Calculated properties

According to r2SCAN, 4H-silicon carbide (-1% biaxial strain in the (10-10) plane) has a lattice constant c of 9.973 Å, a density of 3.280 g/cm³, a mean distance to the nearest neighbour of 1.872 Å, a shortest distance from C to its first shell of neighbours of 1.871 Å, a longest distance from C to its first shell of neighbours of 1.881 Å and a strain normal to the (10-10) plane of 0.309 %. Measurements on unstrained SiC (4H, P63mc) find a = 3.073, c = 10.05 Å and a density of 3.2 g/cm³.

According to optB86b-vdW, Rb2InScS4 in No. 164 has a formation energy of -1.48 eV per atom.

At the TPSS level, ZrPtPdZn in Imm2 shows a theoretical band gap of 0.00 eV.

According to PBEsol, KTlI2 in No. 160 has a static dielectric constant of 9.8.